formula, symmetry, case, theory, ionization potential (IP) [eV]
(100)-oriented tetragonal Zn2HgMg2Se5 surface, I-4m2, 8.3-Å-thick slab, SOGGA, 5.48
rhombohedral SbAt3, R-3, "2D slab, 3 layers thick", optB88-vdW, 5.91
BeCd3S4, I-42m, "(100) surface, 5.6 Å film", PBEsol, 5.76
(101)-oriented tetragonal ZrMgN2 surface, I41/amd, 16.0-Å-thick slab, TM, 4.18